Calculated properties

Q: What does DFT (r2SCAN) give for Ga in dilute solid solution in V$_8$C$_7$ (P4$_3$32, No. 212)?
A: The heat of solution of Ga on V's site is 2.94 eV, the heat of solution of Ga on V's site at saturation is 2.94 eV and the change of volume by one atom of Ga on V's site is 1.5 Å³.